Computed values

MgZn3Se4 (space group I-42m, #121) | HSE | net spin moment: 0.00 μ_B/atom